DFT results

With PET-OMat-S (machine-learned potential), we obtain for CoNi4Pd3 (space group Cmmm) (remark: without LO-TO splitting) an ω_max(Γ) of 252 cm-1.
With HSE06@PBE, we obtain for Na4SrTe2F2 (space group No. 123) a computed smallest direct gap of 1.577 eV.
With r²SCAN+D3(BJ), we obtain for 2H-NbTe2 (space group P63/mmc) a formation energy per atom of -0.52 eV/atom.
With rev-vdW-DF2, we obtain for Sc3TeS2 (space group P-3m1) (at 1 GPa) a density of states N(E) averaged over approximately E_F ± 0.4 eV of 0.602 states/eV per atom.
Calculations on Ta3GaC2 (space group P63/mmc) with PET-OMAD-S (machine-learned potential) (remark: without LO-TO splitting) yield an ω_max(Γ) of 654 cm-1.
Calculations on GaAl3As4 (space group P-43m) with LDA yield a harmonic mean of the directional hole effective masses of 0.199 mₑ.
Calculations on KSrSb (space group No. 129) with LAK yield a threshold energy for strong absorption (10 per micrometer) of 2.259 eV, an optical reflectance for 589 nm light of 27.34 %, a refractive index at 589 nm of 3.160, an extinction coefficient k at 589 nm of 0.301, a refractive index at 193 nm of 0.861 and an extinction coefficient k at 193 nm of 0.836.
With BEEF-vdW, we obtain for RbLuTe2 (space group P63/mmc) a harmonic mean of the directional hole effective masses of 0.396 mₑ.
Calculations on Ta3PdAu2 (space group No. 123) with PBEsol yield a second-order elastic constant C33 of 329.3 GPa, a second-order elastic constant C44 of 129.6 GPa, a polycrystalline Poisson's ratio ν (Hill average) of 0.329, a longitudinal acoustic velocity (polycrystalline average) of 4.371 km s⁻¹, a polycrystalline shear wave velocity of 2.205 km s⁻¹ and a Debye temperature (elastic) of 288.9 K.
Calculations on PtV2S6 (space group C2/m) with r²SCAN+D3(BJ) yield a minimum first-shell distance around V of 2.356 Å and a distance from V to its farthest first-shell neighbor of 2.476 Å.
Calculations on C6H4F8N2O6 (space group No. 2) (under 1 GPa pressure) with HSE06+D3 yield a computed energy band gap of 6.29 eV.
With PET-OMat-S (machine-learned potential), we obtain for NiCuSn2 (space group No. 11) (remark: without LO-TO splitting) an ω_max(Γ) of 209 cm-1.